DFT results

r²SCAN predicts that the (010) surface plane of NaFe$_2$Mo$_2$O$_8$(OH)·H$_2$O (space group Cm) has a surface energy of 0.62 J/m2.
r²SCAN gives the (100) surface plane of Gd$_2$Te$_3$ (space group Pnma) a surface energy of 0.45 J/m2.
r²SCAN predicts that the (110) surface plane of Hg$_4$Te$_3$S (space group P-4m2) has a surface energy of 0.10 J/m2.
r²SCAN gives the (10-2) surface plane of InZnSr$_3$ (space group P2$_1$/m) a surface energy of 0.50 J/m2.